r2SCAN run on Sc4CoCu2Zn [R-3m] finished: absorption cross section per unit volume of a small sphere in water from 400 to 700 nm = 21 μm²/μm³, absorption cross section per unit volume of a small sphere in water from 700 to 1350 nm = 9.5 μm²/μm³
r2SCAN run on Sc2ZrPtO [P4/mmm] finished: bulk modulus B0 = 154 GPa
r2SCAN run on Mg3Ir4Ge4 [Immm] finished: imaginary part of the interband dielectric function at 0.5 eV = 59, imaginary part of the interband dielectric function at 0.75 eV = 39, imaginary part of the interband dielectric function at 1 eV = 25, imaginary part of the interband dielectric function at 1.25 eV = 21, imaginary part of the interband dielectric function at 1.5 eV = 19, imaginary part of the interband dielectric function at 2 eV = 16
r2SCAN+rVV10 run on Sr6PN2I3 [C2/m] finished: principal component of the electric field gradient at the phosphorus site = 1.45 ×10²¹ V/m², asymmetry parameter of the electric field gradient at P = 0.06, principal component of the electric field gradient at the nitrogen site = 0.99 ×10²¹ V/m², asymmetry parameter of the electric field gradient at N = 0.07, N quadrupolar coupling constant CQ (absolute value) = 0.490 MHz, highest ν_NQR(N) = 0.377 MHz